Q: What does hybrid DFT (HSE06) give for the (0001) face of hexagonal LaH3O3 (5.7 Å thick)?
A: The EA is 1.04 eV.

Task: estimate the r2SCAN+D3(BJ)-ATM result for WIr2Al in P4/mmm.
Answer: electronic DOS in a window of about ±0.4 eV centered on the Fermi energy 0.259 states/eV per atom

Q: What does WC give for Si substituting for Sb (next to 1 Au, 2 Pt and 1 Sb) in Pt3AuSb8 in R-3 (1 in 16) (remark: doubtful: it includes the strain energy of another functional's geometry)?
A: The energy of substitution is 0.17 eV.

Q: What does DFT (r2SCAN) give for a substitutional Si impurity at the Al site in Cs2LiAlCl6 in #225 (substitution level 1/4)?
A: The total magnetization of the cell is 0.998 Bohr magnetons and the largest atomic spin magnetic moment is 0.319 Bohr magnetons.

Q: What does SG4 give for the neutral Si vacancy (next to 2 Co, 4 Hf and 3 Zr) in Hf2ZrCo2Si3 in #63 (48-atom supercell, referenced to the pure elements) (remark: doubtful: it includes the strain energy of another functional's geometry)?
A: The formation enthalpy is 4.44 eV.

Q: What does DFT (PBEsol) give for a neutral H interstitial in MgLaRu in #157 (27-atom supercell)?
A: The electronic DOS in a window of about ±0.4 eV centered on the Fermi energy is 0.546 states/eV per atom.

Q: What does DFT (PBEsol) give for Sr2SnS3 in #15?
A: The median optical transition energy E_med is 4.241 eV.

Q: What does HISS give for V3MoRu12 in #44 (remark: doubtful: the cells may differ in a second way, such as a distortion that only some of them made, so their differences needn't come from the stated change)?
A: The electronic DOS in a window of about ±0.4 eV centered on the Fermi energy is 0.814 states/eV per atom.

Q: What does DFT (PBEsol) give for the (110) face of MgAu8Ga2 in #12 (7.7 Å thick)?
A: The E_surf is 1.13 J m-2.

Task: estimate the DFT (PBEsol) result for YAgSi in #62.
Answer: electronic DOS in a window of about ±0.4 eV centered on the Fermi energy 0.267 states/eV per atom

Q: What does DFT (r2SCAN) give for Nb2Co3Cu in #40?
A: The lattice parameter along the a axis is 7.838 angstrom, the lattice parameter b is 8.259 angstrom, the c lattice constant is 4.904 angstrom, the density is 8.917 g/cc, the mean nearest-neighbour distance is 2.511 angstrom and the smallest interatomic separation is 2.372 angstrom.

Q: What does MACE-MPA-0 (machine-learned potential) give for the (110) surface of CsLiSeO4 in F-43m (5.8 Å film)?
A: The E_surf is 0.25 J m-2.

Q: What does HSE12s give for the (11-20) face of PbMn2O6 in #162 (9.8 Å thick) (remark: not the ground state)?
A: The magnetization M is 0.55 μB per atom.

Task: estimate the hybrid DFT (HSE06) result for the (001) surface of Au2Ag in I4/mmm (18.4 Å film).
Answer: vacuum work function 4.88 eV

Task: estimate the WC result for MgSbSe2Br in C2/m.
Answer: harmonic average of the effective mass of holes over crystal directions 1.585 m₀

Q: What does DFT (r2SCAN) give for the (110) face of ordered Mg0.5Zn0.5Se in #122 (8.2 Å thick)?
A: The VBM depth below vacuum is 6.28 eV.

Q: What does PET-OMat-S (machine-learned potential) give for Nb4IrRhAl6 in P-3m1?
A: The bulk modulus K is 156 GPa.

Task: estimate the PBEsol0+SOC result for a substitutional Pb impurity at the Ge site (site 2 of 3) in ordered Sn0.125Ge0.75Si0.125 in #82 (substitution level 1/24).
Answer: calculated largest energy gap near the Fermi level 1.003 eV and calculated ε(lowest unoccupied) − ε(highest occupied) 1.003 eV

Task: estimate the DFT (PBEsol) result for a substitutional Al impurity at the Cu site in RaCuB2O5 in #5 (20% Al-doped).
Answer: total magnetization of the cell 3 Bohr magnetons and largest atomic spin magnetic moment 0.524 Bohr magnetons

Task: estimate the r2SCAN+SOC result for a neutral Pt vacancy (next to 12 Mo) in WMo8Pt3 in P2/m (24-atom cell).
Answer: electronic DOS in a window of about ±0.4 eV centered on the Fermi energy 0.866 states/eV per atom

Q: What does hybrid DFT (HSE06) give for a substitutional Cr impurity at the B site in wurtzite boron monophosphide (substitution level 1/36) (remark: doubtful: it includes the strain energy of another functional's geometry)?
A: The energy of substitution is 4.25 eV.

Q: What does HSE06+D3 give for H3SBr in #160?
A: The lattice parameter along the a axis is 5.491 angstrom, the c lattice constant is 9.075 angstrom, the density is 2.418 g/cc, the mean nearest-neighbour distance is 1.556 angstrom and the mean nearest-neighbour (NN) distance of sulfur for a coordination number of 3 is 1.383 angstrom.

Task: estimate the r2SCAN+rVV10 result for Ga2BN2P in #44.
Answer: harmonic average of the effective mass of holes over crystal directions 0.350 m₀

Task: estimate the DFT (r2SCAN) result for a slab model of the (100) surface of MnCoSn4 (about 10 Å thick, with indium in place of the outermost tin).
Answer: magnetization M 0.85 μB per atom